DFT results

Calculations on sulfur on the oxygen site (site 2 of 3) in orthorhombic Ba$_2$SiO$_4$ (No. 62) (1 in every 16 substituted) with r²SCAN yield a calculated widest gap near the Fermi level of 5.040 eV and a calculated gap between filled and empty levels of 5.040 eV. Calculations on TaNb$_2$(010) surface (No. 65) (20.8 Å thick film) with HSE06 yield a work function of 4.77 eV. With PBEsol+D3(BJ), we obtain for phosphorus on the tellurium site (next to 1 Bi and 5 Sb) in a sheet of BiSb$_3$Se$_4$Te$_2$ (1 in every 4 substituted) (remark: doubtful) a work function of 5.57 eV. Calculations on gallium on the silicon site (site 4 of 4) in SnGe$_5$Si$_2$ (No. 156) (1 in every 12 substituted) with r2SCAN+rVV10+SOC (remark: doubtful: it includes the strain energy of another functional's geometry) yield a substitution energy of -0.31 eV. With LDA, we obtain for boron on the silicon site in K$_3$SiTe$_3$ (No. 12) (1 in every 4 substituted) a net spin moment of the cell of 1 μB and a largest spin moment on one atom of 0.439 μB. Calculations on a neutral H interstitial in CaSb2O4 (C2/m) (28-atom cell) with r²SCAN yield a largest spin moment on one atom of 0.093 μB. Calculations on a P substitutional on Te (site 7 of 8) in ordered HgS0.1Se0.1Te0.8 (P1) (1 of 16 replaced) with PBEsol yield a substitution energy of 0.79 eV. With PET-MAD-S 1.6 (machine-learned potential), we obtain for MgHf$_2$C(11$\bar{2}$0) surface (No. 160) (4.9 Å thick film) a surface energy of 2.12 J/m².